With PET-OMAD-S (machine-learned potential), we obtain for rhombohedral GaAl4AsSb4 (space group R3m, No. 160) an E_form of -0.14 eV atom⁻¹. Calculations on TeSe (space group P63mc) with DFT-HSE06 (remark: doubtful: it includes the strain energy of another functional's geometry) yield an E_form of 0.38 eV atom⁻¹. With DFT-HSE06, we obtain for tetragonal LiPtPd2 (space group P4/mmm, No. 123) an E_form of -0.37 eV atom⁻¹. With DFT-r2SCAN, we obtain for Pb3Sn2ZnS6 (space group C2/m) an E_form of -0.58 eV atom⁻¹. With DFT-PBEsol, we obtain for hexagonal RhCo7 (space group P-6m2, No. 187) an E_form of 0.03 eV atom⁻¹. Calculations on ZrHf2SiC4 (space group R3m) with DFT-PBEsol yield an E_form of -0.50 eV atom⁻¹. With MACE-MPA-0 (machine-learned potential), we obtain for WRu2Ni (space group P4/mmm) an E_form of -0.04 eV atom⁻¹. Calculations on Sc4AuCu2Ga (space group R-3m) with DFT (LDA) (remark: doubtful: it includes the strain energy of another functional's geometry) yield an E_form of -0.51 eV atom⁻¹. With DFT-PBEsol, we obtain for monoclinic BaCuBiS3 (space group P2_1/m, No. 11) an E_form of -0.98 eV atom⁻¹. Calculations on tetragonal TaCo4Al5 (space group P4/mmm, No. 123) with DFT-PBEsol yield an E_form of -0.54 eV atom⁻¹. Calculations on orthorhombic CoNi6AgAl8 (space group Cmmm, No. 65) with optB88-vdW (remark: doubtful: it includes the strain energy of another functional's geometry) yield an E_form of -0.54 eV atom⁻¹. Calculations on orthorhombic ZnHg3S2Se2 (space group Fmm2, No. 42) with DFT-PBEsol yield an E_form of -0.31 eV atom⁻¹. With MACE-MPA-0 (machine-learned potential), we obtain for CaLaZn (space group I4mm) an E_form of -0.18 eV atom⁻¹. With PET-OMat-S (machine-learned potential), we obtain for trigonal AuAgZn2In2 (space group P3m1, No. 156) an E_form of -0.03 eV atom⁻¹. With DFT-r2SCAN, we obtain for trigonal TiCuB (space group P-3m1, No. 164) an E_form of -0.46 eV atom⁻¹. With SevenNet-0 (machine-learned potential), we obtain for Ruddlesden-Popper Sr2HfO4 (space group I4/mmm) an E_form of -3.22 eV atom⁻¹. With SevenNet-l3i5+D3(BJ) (machine-learned potential), we obtain for Zr2SiGeO8 (space group I-4m2) an E_form of -2.85 eV atom⁻¹. With RPA@r2SCAN, we obtain for cubic Rb2LiAlH6 (space group Fm-3m, No. 225) an E_form of -0.35 eV atom⁻¹. Calculations on trigonal Pt7Pd2 (space group P-31m, No. 162) with optPBE-vdW (remark: doubtful: it includes the strain energy of another functional's geometry) yield an E_form of 0.00 eV atom⁻¹. With DFT-PBEsol, we obtain for trigonal In4B2N3As3 (space group P3m1, No. 156) an E_form of 0.33 eV atom⁻¹. With DFT-r2SCAN, we obtain for Hf2GaC (space group R3m) an E_form of -0.84 eV atom⁻¹. With DFT-r2SCAN, we obtain for cubic TiNbCo6 (space group Fm-3m, No. 225) an E_form of -0.05 eV atom⁻¹. Calculations on hexagonal GdZnSi (space group P-6m2, No. 187) with DFT-r2SCAN yield an E_form of -0.68 eV atom⁻¹. With WC, we obtain for Sn2Te5 (space group C2/m) (remark: doubtful: it relaxed to a cell whose proportions differ from the given one's by over 8%) an E_form of -0.09 eV atom⁻¹. Calculations on Sc5Bi4S (space group Immm) with PET-MAD-S 1.6 (machine-learned potential) yield an E_form of -1.07 eV atom⁻¹. With DFT-HSE06, we obtain for CsICl6 (space group R-3) an E_form of -0.63 eV atom⁻¹. Calculations on rhombohedral NiPbH6 (space group R-3m, No. 166) with DFT-HSE06 (remark: doubtful: it includes the strain energy of another functional's geometry) yield an E_form of 0.20 eV atom⁻¹. Calculations on monoclinic Ta2CoAl4 (space group Cm, No. 8) with PET-OMat-S (machine-learned potential) yield an E_form of -0.19 eV atom⁻¹. With PET-OMat-S (machine-learned potential), we obtain for tetragonal V2PdAu (space group P4/mmm, No. 123) an E_form of -0.09 eV atom⁻¹. Calculations on tetragonal FeCo2Al4 (space group I4/mmm, No. 139) with RPA@PBEsol (remark: doubtful: it includes the strain energy of another functional's geometry) yield an E_form of -0.34 eV atom⁻¹. With PET-OMat-S (machine-learned potential), we obtain for tetragonal Sr2PtCd3Ga4 (space group P-4m2, No. 115) an E_form of -0.38 eV atom⁻¹. Calculations on orthorhombic Ba7In3O2 (space group Cmmm, No. 65) with DFT-PBEsol yield an E_form of -1.14 eV atom⁻¹.